1. monoclinic hafnium(IV) oxide, W on the Hf site paired with C on the O site, ground-state structure at each charge state q: DD-r2SCAN (remark: not checked against measurements) relaxation volume of the defect with charge 0 -0.3 Å³, slope of the defect formation energy versus biaxial strain in the (001) plane (tensile positive) for charge state 0 27 meV/%, ∂E_form/∂ε for [100] uniaxial loading with free lateral relaxation, tensile strain positive, charge 0 6 meV/%